Simulation summary

crystal & case & functional & remark & 0 K thermochemical threshold energy [eV] \\
\hline
gas-phase dissociative ionization e⁻ + InMe(PH3) → InMe⁺ + PH3 + 2 e⁻ & - & CCSD(T)//ωB97X-D3(BJ) & not checked against measurements & 7.55 \\
gas-phase dissociative ionization e⁻ + SnMeEt → SnMe⁺ + C2H5 + 2 e⁻ & - & ωB97M-V//ωB97X-D3(BJ) & not checked against measurements & 8.88 \\
gas-phase dissociative ionization e⁻ + n-C4H10 → nBu⁺ (rearranged) + H + 2 e⁻ & parent molecule: butane & CCSD(T)//ωB97X-D3(BJ) & - & 11.42 \\
gas-phase dissociative ionization e⁻ + SbCl2(SMe) → SbCl(SMe)⁺ + Cl + 2 e⁻ & - & CCSD(T)//ωB97X-D3(BJ) & not checked against measurements & 10.81 \\
electron-induced loss of a singly charged chlorine cation from gas-phase MoCl2(CO)2 leaving neutral MoCl(CO)2 and 2 free electrons & - & PBE0-D3(BJ)//ωB97X-D3(BJ) & not checked against measurements; a ground state's spin is unsure & 16.99 \\
gas-phase dissociative ionization e⁻ + B(vinyl)Cl2 → BCl2⁺ + C2H3 + 2 e⁻ & - & CCSD(T)//ωB97X-D3(BJ) & not checked against measurements & 12.31 \\
electron-impact dissociative attachment of CoFCl gas forming CoF and Cl⁻ & - & CCSD(T)//ωB97X-D3(BJ) & not checked against measurements; a ground state's spin is unsure & 0.92 \\
gas-phase ion-pair formation e⁻ + GeH(NMe2) → Ge(NMe2)⁺ + H⁻ + e⁻ & - & PBE0-D3(BJ)//ωB97X-D3(BJ) & not checked against measurements & 8.75 \\
gas-phase ion-pair process e⁻ + SnH(OH)3 → SnH(OH)2⁺ + OH⁻ + e⁻ & - & PBE0-D3(BJ)//ωB97X-D3(BJ) & not checked against measurements & 9.84 \\
gas-phase ion-pair process e⁻ + WCl4(NH2) → WCl4⁺ + NH2⁻ + e⁻ & - & ωB97M-V//ωB97X-D3(BJ) & not checked against measurements & 10.63 \\
gas-phase reaction e + LaCl → La⁺ + Cl + 2e & - & PBE0-D3(BJ)//ωB97X-D3(BJ) & not checked against measurements; a ground state's spin is unsure; an atom's spin-orbit lowering may be too small & 10.58 \\
the gas-phase dissociative ionization e⁻ + HfF3(NH3) → HfF3 + NH3⁺ + 2 e⁻ & - & r2SCAN-D4//ωB97X-D3(BJ) & not checked against measurements & 10.84 \\
gas-phase dissociative ionization e⁻ + MoO2Cl2(SMe2) → MoO2Cl2⁺ + Me2S + 2 e⁻ & - & B2GP-PLYP-D3(BJ)//ωB97X-D3(BJ) & not checked against measurements & 12.65 \\
electron-induced loss of a singly charged chlorine cation from gas-phase AsFCl leaving neutral AsF and 2 free electrons & - & ωB97M-V//ωB97X-D3(BJ) & not checked against measurements & 16.31 \\
gas-phase dissociative ionization e⁻ + WO2Me2 → WO2Me + CH3⁺ + 2 e⁻ & - & CCSD(T)//ωB97X-D3(BJ) & not checked against measurements; some of this molecule's thresholds have a large triples correction & 13.31 \\
electron-induced heterolytic cleavage OsCl4 → OsCl3⁺ + Cl⁻ in the gas phase & - & ωB97M-V//ωB97X-D3(BJ) & not checked against measurements; a ground state's spin is unsure & 8.02 \\
the gas-phase dissociative ionization e⁻ + BCl3(py) → BCl2(py)⁺ + Cl + 2 e⁻ & py: pyridine & ωB97M-V//ωB97X-D3(BJ) & not checked against measurements & 9.73 \\
the gas-phase ion-pair formation e⁻ + InH2Me → InHMe⁺ + H⁻ + e⁻ & - & r2SCAN-D4//ωB97X-D3(BJ) & not checked against measurements & 8.55 \\
gas-phase ion-pair formation e⁻ + BH2(NEt2) → BH(NEt2)⁺ + H⁻ + e⁻ & - & r2SCAN-D4//ωB97X-D3(BJ) & not checked against measurements & 9.80 \\
electron-induced heterolytic cleavage NiFCl → NiCl⁺ + F⁻ in the gas phase & - & r2SCAN-D4//ωB97X-D3(BJ) & not checked against measurements & 10.64 \\
e + CHF2CF2CHF2 → CHF2 + CHF2CF2+ + 2e (dissociative ionization, gas phase) & parent molecule: 1,1,2,2,3,3-hexafluoropropane & PBE0-D3(BJ)//ωB97X-D3(BJ) & - & 12.65 \\
dissociative electron ionisation of an isolated TaBr molecule (products: Ta, Br⁺, 2 e⁻) & - & r2SCAN-D4//ωB97X-D3(BJ) & not checked against measurements; includes a large, rough spin-orbit shift; a ground state's spin is unsure; an atom's spin-orbit lowering may be too small & 15.57 \\
the gas-phase ion-pair formation e⁻ + SiFI2 → SiFI⁺ + I⁻ + e⁻ & - & ωB97M-V//ωB97X-D3(BJ) & not checked against measurements & 7.74 \\
the gas-phase dissociative electron attachment e⁻ + VOCl2 → VOCl⁻ + Cl & - & CCSD(T)//ωB97X-D3(BJ) & not checked against measurements; some of this molecule's thresholds have a large triples correction & 2.50 \\